DFT results

formula	space group	functional	remark	excess enthalpy over a mechanical mixture of C2/m Sn6S5 and C2/m Sn6Se5 [meV atom⁻¹]
S3 Se2 Sn6	C2	HSE06 hybrid DFT	doubtful: it includes the strain energy of another functional's geometry	6.228